DFT results

hybrid DFT (HSE06) gives tantalum incorporated on the silicon sublattice in 4H-CSi (space group P63mc, #186) (4H polytype, charge -1, spin 1, on the quasi-cubic site of Si, about C3v symmetry, nucleus: Ta with 5 C at 2.07 to 2.77 Å, part of the defect and with the most spin) (remark: transition-metal guests' couplings missed their lab check; much of the isotropic part may be the PAW potential's error; the PAW potential made test molecules' isotropic parts too large; the orbital term is left out, and may be large; the isotropic part lacks core polarization; in a test radical the isotropic part was over 25% off the all-electron value) a principal ¹⁸¹Ta hyperfine value (smallest in size) of -167 MHz, a principal ¹⁸¹Ta hyperfine value (middle in size) of -210 MHz and a principal ¹⁸¹Ta hyperfine value (largest in size) of -210 MHz.